Computed values

PdAuSn8 (C222), +1.6% uniaxial strain along [010], other dimensions held; DFT-PBEsol; calculated energy gap: 0.00 eV